Computed values

According to PBE, ordered GaP0.5As0.5(100) surface in C2/m, No. 12 (13.1 Å slab) has an IP of 4.47 eV. According to rev-vdW-DF2, a two-dimensional crystal of rucklidgeite (PbBi2Te4) (1L) has an IP of 5.57 eV. According to r2SCAN, LaLuCO(11-20) surface in R3m, No. 160 (7.1 Å slab) has an IP of 2.69 eV. According to vdW-DF-cx, a sheet of InTe in R3m (2 layers) (remark: doubtful) has an IP of 5.02 eV. According to SCAN, the (11-20) surface of CdZnNBr in R3m (5.2 Å film) has an IP of 5.17 eV. According to PBEsol, a (100)-oriented film of gallia (with a thickness of about 12 Å) has an IP of 7.07 eV. According to PBE, ordered Hf0.5Ti0.5O2(100) surface in P-42_1m, No. 113 (7.0 Å slab) has an IP of 7.70 eV. According to LDA, a two-dimensional crystal of ordered InSe0.5S0.5 in R3m, No. 160 (3 ML) (remark: doubtful) has an IP of 5.97 eV. At the HSE06@PBE level, a two-dimensional crystal of ordered In0.5Ga0.5S in P-3m1, No. 164 (3 ML) (remark: doubtful) shows an IP of 6.57 eV. At the PW91 level, a (11-20)-oriented film of magnesium telluride (with a thickness of about 9 Å) shows an IP of 5.86 eV. At the revTPSS level, a two-dimensional crystal of In3GaSe3Te (remark: doubtful) shows an IP of 5.69 eV. According to HSE06, a two-dimensional crystal of arsenic(III) selenide in P2_1/c, No. 14 (2 ML) has an IP of 5.58 eV.